DFT results

DFT-PBE run on Ti2CN (R-3m), neutral vacancy on the carbon sublattice, 28-atom supercell, referenced to the pure elements (remark: doubtful: it includes the strain energy of another functional's geometry) finished: ΔEf = 0.74 eV
vdW-DF2 run on HfTe2 (P-3m1), neutral Li interstitial, under +1.2% of biaxial strain in the (0001) plane, 27-atom cell, Te-rich (remark: doubtful: it includes the strain energy of another functional's geometry) finished: ΔEf = -0.62 eV
MACE-MPA-0 (machine-learned potential) run on Ge5Si (P63mc), neutral vacancy on the germanium sublattice (site 2 of 5), Ge-rich case, periodic cell with 36 atoms finished: ΔEf = 2.09 eV
SevenNet-0 (machine-learned potential) run on MnFePd3Ni3 (P-4m2), neutral Mn vacancy, 32-atom cell, from the pure elements finished: ΔEf = 1.04 eV
r2SCAN+D3(BJ) run on β-gold monoselenide (C2/m), neutral selenium on the gold site (4-fold site), Se-rich case, periodic cell with 36 atoms (remark: doubtful: it includes the strain energy of another functional's geometry) finished: ΔEf = 0.66 eV
r2SCAN+D4 run on GaAl2PAs2 (Cm), neutral vacancy on the aluminum sublattice (next to 2 As and 2 P), 36-atom supercell, referenced to the pure elements (remark: doubtful: it includes the strain energy of another functional's geometry) finished: ΔEf = 4.98 eV
PET-OMAD-S (machine-learned potential) run on NbMo3S8 (P-6m2), neutral hydrogen at an interstitial site, 36-atom supercell, referenced to the pure elements (remark: doubtful: it includes the strain energy of another functional's geometry) finished: ΔEf = 0.82 eV
r2SCAN+rVV10 run on tin carbide (SnC) (P63mc), neutral vacancy on the carbon sublattice (site 1 of 2), Sn-rich case, periodic cell with 32 atoms (remark: doubtful: it includes the strain energy of another functional's geometry) finished: ΔEf = 2.23 eV
rSCAN run on Hf2Zr2CN2 (R3m), neutral Hf interstitial, 28-atom cell, from the pure elements (remark: doubtful: it includes the strain energy of another functional's geometry) finished: ΔEf = 7.22 eV
MACE-MPA-0 (machine-learned potential) run on SnGeSi10 (Cm), neutral Ge interstitial, 36-atom cell, from the pure elements finished: ΔEf = 2.82 eV
BLYP run on Mg6Zn2BN (P4/mmm), neutral boron on the zinc site, 40-atom supercell, referenced to the pure elements (remark: doubtful: it includes the strain energy of another functional's geometry) finished: ΔEf = 1.39 eV
r2SCAN+D4 run on Sb6SSe4Te4 (Cm), neutral vacancy on the selenium sublattice (3-fold site), 30-atom supercell, referenced to the pure elements (remark: doubtful: it includes the strain energy of another functional's geometry) finished: ΔEf = 1.47 eV
DFT (LDA) run on Mg2Cu3Ag (R-3m), neutral vacancy on the magnesium sublattice, 24-atom supercell, referenced to the pure elements finished: ΔEf = 1.71 eV
MS2 run on WGeSi (I4mm), neutral vacancy on the tungsten sublattice, 27-atom supercell, referenced to the pure elements (remark: doubtful: it includes the strain energy of another functional's geometry) finished: ΔEf = 2.46 eV
SevenNet-0 (machine-learned potential) run on HfCo4Al8 (C2/m), neutral Co vacancy, 26-atom cell, from the pure elements finished: ΔEf = 1.53 eV
PET-OMat-S+D3(BJ) (machine-learned potential) run on Na2ClBr (R-3m), neutral Na-on-Br antisite, 28-atom cell, from the pure elements finished: ΔEf = 5.36 eV